DFT results

LAK predicts that BiPbSnSbO4Cl2 (Cm) ((2+2) SL) has a volume of 20 Å³/atom.